{"compound": "α-cristobalite SiO2(101) with 4.9 single silanols per nm²", "system": "band of the bend of OH bonded to Hf and Zr (the highest in wavenumber of 3 such; one mode per cell) at the reacting site after the step Zr-O-H* + HfCl4 → Zr-O-HfCl3* + HCl (earlier: ZrCl4 binds at O-H and loses Cl as HCl, then H2O replaces the grafted group's Cl with OH, releasing HCl (three times)), 1.6 nm² cell", "method": "r2SCAN+rVV10", "remark": "such values missed their lab check in r2SCAN+rVV10; the product may have lower forms", "harmonic normal-mode frequency [1/cm]": 780, "harmonic frequency with H replaced by D [1/cm]": 582}